DFT results

Compound; Case; Theory; Remark; Activation energy from the adsorbed state [eV]; ETS relative to the separated reactants [eV]; Reverse barrier from the adsorbed products [eV]; Largest cumulative energy rise from any state to a later one on the reaction and desorption pathway [eV]
Si(100)-(2×1):H with one H on each dimer atom; etch step (*Si)2(*SiH)SiH + HCl(g) → (*Si)2(*SiH)SiCl + H2(g) (HCl replacing H), 1.18 nm² cell; ωB97M-V//r²SCAN+rVV10 with a CCSD(T) cluster correction; r2SCAN+rVV10 missed its lab check on barriers; 1.48; 1.29; 2.12; 1.48